First-principles data

| compound | symmetry | case | functional | remark | result |
|---|---|---|---|---|---|
| ordered KTa<sub>0.5</sub>Nb<sub>0.5</sub>O<sub>3</sub> | Cm | hafnium incorporated on the tantalum sublattice (Hf<sub>Ta</sub>), 1 in 4 | r2SCAN+D3(BJ)-ATM | doubtful: the moment doesn't fit the electron count, so bands are partly filled on this k-mesh | net μ<sub>spin</sub> per cell 0.554 μ_B; max. atomic spin moment m<sub>s</sub> 0.042 μ_B |
| Fe | Fm-3m | V substituting for Fe, 1 in 27 | DFT-PBEsol | doubtful: the cells may be in different spin or electronic states, so their differences needn't come from the stated change | net μ<sub>spin</sub> per cell 4.384 μ_B |
| Ta<sub>2</sub>W<sub>2</sub>O<sub>11</sub> | R-3m | hafnium incorporated on the tantalum sublattice (Hf<sub>Ta</sub>), 1 in 4 | r2SCAN+rVV10 | - | net μ<sub>spin</sub> per cell 1 μ_B; max. atomic spin moment m<sub>s</sub> 0.267 μ_B |
| WO2Cl2 | - | S substituting for Cl in a sheet, 12.5% S | DFT-PBEsol | - | net μ<sub>spin</sub> per cell 1 μ_B; max. atomic spin moment m<sub>s</sub> 0.376 μ_B |
| KSbP<sub>2</sub>O<sub>8</sub> | R-3 | nitrogen incorporated on the oxygen sublattice (N<sub>O</sub>) (4-fold site), 1 in 32 | r2SCAN+rVV10 | - | net μ<sub>spin</sub> per cell 1 μ_B; max. atomic spin moment m<sub>s</sub> 0.567 μ_B |
| Hf<sub>2</sub>PdNi<sub>9</sub> | P4/mmm | neutral vacancy on the palladium sublattice (V<sub>Pd</sub>), 48-atom cell | DFT-PBEsol | doubtful | net μ<sub>spin</sub> per cell 6.125 μ_B |
| triclinic CaGe<sub>2</sub>O<sub>5</sub> | - | tungsten incorporated on the germanium sublattice (W<sub>Ge</sub>) (site 2 of 3), 1 in 12 | r2SCAN+rVV10 | - | net μ<sub>spin</sub> per cell 2 μ_B; max. atomic spin moment m<sub>s</sub> 0.991 μ_B |
| Hg<sub>7</sub>Se<sub>2</sub>Te<sub>5</sub> | P1 | vanadium incorporated on the mercury sublattice (site 5 of 7), 1 in 14 | BEEF-vdW | doubtful: the moment doesn't fit the electron count, so bands are partly filled on this k-mesh | net μ<sub>spin</sub> per cell 2.777 μ_B; max. atomic spin moment m<sub>s</sub> 2.331 μ_B |
| iron(III) oxide (Fe<sub>2</sub>O<sub>3</sub>) | R-3c | fluorine incorporated on the oxygen sublattice (F<sub>O</sub>), 4.17% F | r2SCAN+rVV10 | doubtful: the cells may be in different spin or electronic states, so their differences needn't come from the stated change | net μ<sub>spin</sub> per cell 79 μ_B |
| Li<sub>2</sub>ScMnSe<sub>4</sub> | P2/m | sulfur incorporated on the selenium sublattice (S<sub>Se</sub>) (next to 3 Li, 2 Mn and 1 Sc), 1 in 16 | HISS | - | net μ<sub>spin</sub> per cell 16 μ_B; max. atomic spin moment m<sub>s</sub> 4.298 μ_B |
| Ga<sub>3</sub>PAs<sub>2</sub> | P3m1 | neutral phosphorus on the gallium site (P<sub>Ga</sub>) (site 2 of 6), 36-atom cell | r2SCAN+D3(BJ) | doubtful | net μ<sub>spin</sub> per cell 0.000 μ_B; max. atomic spin moment m<sub>s</sub> 0.000 μ_B |
| Al<sub>7</sub>P<sub>6</sub>As | R3m | neutral vacancy on the phosphorus sublattice (V<sub>P</sub>) (site 3 of 6), 56-atom cell | TASK | doubtful | net μ<sub>spin</sub> per cell 1.013 μ_B |
| H1 K2 Rb1 Te1 | P4/mmm, no. 123 | tellurium-site bromine (Br(Te)), on 1 of 8 sublattice sites | DFT-r2SCAN | - | net μ<sub>spin</sub> per cell 1 μ_B; max. atomic spin moment m<sub>s</sub> 0.034 μ_B |
| ordered ZnSn<sub>0.5</sub>Si<sub>0.5</sub>N<sub>2</sub> | Pmn2<sub>1</sub> | bismuth incorporated on the silicon sublattice (Bi<sub>Si</sub>), 1 in 4 | optB86b-vdW | - | net μ<sub>spin</sub> per cell 0.924 μ_B; max. atomic spin moment m<sub>s</sub> 0.139 μ_B |
| ordered ZnSiAs<sub>1.5</sub>Sb<sub>0.5</sub> | C2 | tin incorporated on the antimony sublattice (Sn<sub>Sb</sub>), 1 in 4 | DFT-PBEsol | doubtful | net μ<sub>spin</sub> per cell 0.222 μ_B; max. atomic spin moment m<sub>s</sub> 0.051 μ_B |
| CrAuSe<sub>4</sub> | P2/m | neutral vacancy on the gold sublattice (V<sub>Au</sub>), 24-atom cell | r2SCAN+rVV10 | doubtful | net μ<sub>spin</sub> per cell 0.001 μ_B; max. atomic spin moment m<sub>s</sub> 3.054 μ_B |
| Cd<sub>3</sub>Hg<sub>3</sub>S<sub>5</sub>Te | P3m1 | aluminum incorporated on the mercury sublattice (Al<sub>Hg</sub>) (site 3 of 3), 1 in 9 | SCAN+rVV10 | doubtful | net μ<sub>spin</sub> per cell 0.334 μ_B; max. atomic spin moment m<sub>s</sub> 0.037 μ_B |
| Y<sub>6</sub>FeTe<sub>2</sub> | P-62m | selenium incorporated on the tellurium sublattice (Se<sub>Te</sub>), 1 in 6 | DFT-r2SCAN | doubtful | net μ<sub>spin</sub> per cell 4.29 μ_B |
| zincblende beryllium sulfide | - | silicon incorporated on the sulfur sublattice (Si<sub>S</sub>), 1 in 27 | PBEsol+SOC | - | net μ<sub>spin</sub> per cell 1.999 μ_B; max. atomic spin moment m<sub>s</sub> 0.398 μ_B; largest absolute orbital contribution to an atom's magnetic moment 0.004 μ_B |
| strontium orthostannate (Sr<sub>2</sub>SnO<sub>4</sub>) | Cmce | potassium incorporated on the strontium sublattice (K<sub>Sr</sub>), 1 in 8 | DFT-PBEsol | - | net μ<sub>spin</sub> per cell 1 μ_B; max. atomic spin moment m<sub>s</sub> 0.202 μ_B |
| zincblende gallium nitride | - | selenium incorporated on the gallium sublattice (Se<sub>Ga</sub>), 1 in 16 | DFT-PBEsol | - | net μ<sub>spin</sub> per cell 1 μ_B; max. atomic spin moment m<sub>s</sub> 0.332 μ_B |
| In5GaN6 | R3 | neutral In vacancy (site 1 of 3), 24-atom cell | DFT-PBEsol | - | net μ<sub>spin</sub> per cell 3 μ_B; max. atomic spin moment m<sub>s</sub> 0.497 μ_B |
| cadmium oxalate (CdC<sub>2</sub>O<sub>4</sub>) | P2<sub>1</sub>/c | boron incorporated on the carbon sublattice (B<sub>C</sub>), 1 in 8 | MS0 | - | net μ<sub>spin</sub> per cell 1 μ_B; max. atomic spin moment m<sub>s</sub> 0.175 μ_B |
| GdCu<sub>4</sub>In | F-43m | neutral vacancy on the indium sublattice (V<sub>In</sub>), 24-atom cell | DFT-PBEsol | doubtful | net μ<sub>spin</sub> per cell 28.87 μ_B; max. atomic spin moment m<sub>s</sub> 6.828 μ_B |
| InGa4N5 | Imm2 | Si substituting for N (next to 2 Ga and 2 In), 1 in 15 | vdW-DF-cx | doubtful | net μ<sub>spin</sub> per cell 0.134 μ_B; max. atomic spin moment m<sub>s</sub> 0.042 μ_B |
| β-PbO2 | P42/mnm | Sc substituting for Pb, 1 in 8 | DFT-PBEsol | doubtful | net μ<sub>spin</sub> per cell 0.263 μ_B; max. atomic spin moment m<sub>s</sub> 0.044 μ_B |
| InAl<sub>2</sub>P<sub>3</sub> | P3m1 | neutral vacancy on the aluminum sublattice (V<sub>Al</sub>) (site 2 of 4), 48-atom cell | r2SCAN+D3(BJ) | doubtful: the moment doesn't fit the electron count, so bands are partly filled on this k-mesh | net μ<sub>spin</sub> per cell 1.667 μ_B; max. atomic spin moment m<sub>s</sub> 0.295 μ_B |
| Ga4VO8 | C2/m | Co substituting for Ga (4-fold site), 1 in 8 | DFT-PBEsol | doubtful: the moment doesn't fit the electron count, so bands are partly filled on this k-mesh | net μ<sub>spin</sub> per cell 4.5 μ_B; max. atomic spin moment m<sub>s</sub> 2.410 μ_B |
| Li<sub>2</sub>MgI<sub>4</sub> | Cmmm | neutral vacancy on the iodine sublattice (V<sub>I</sub>) (5-fold site), 42-atom cell | DFT-PBEsol | - | net μ<sub>spin</sub> per cell 1 μ_B; max. atomic spin moment m<sub>s</sub> 0.199 μ_B |
| Mg3Ga2Si3N8 | P-4 | Ni substituting for Ga (site 1 of 2), 1 in 4 | DFT-PBEsol | - | net μ<sub>spin</sub> per cell 3 μ_B; max. atomic spin moment m<sub>s</sub> 1.573 μ_B |
| wolframite-type gallium tantalate | P2/c | rhenium incorporated on the tantalum sublattice (Re<sub>Ta</sub>), 1 in 4 | DFT-PBEsol | - | net μ<sub>spin</sub> per cell 2 μ_B; max. atomic spin moment m<sub>s</sub> 0.938 μ_B |
| Al<sub>6</sub>P<sub>2</sub>As<sub>3</sub>Sb | Pmm2 | neutral vacancy on the aluminum sublattice (V<sub>Al</sub>) (site 6 of 6), 24-atom cell | DFT-r2SCAN | doubtful | net μ<sub>spin</sub> per cell 0.000 μ_B; max. atomic spin moment m<sub>s</sub> 0.000 μ_B |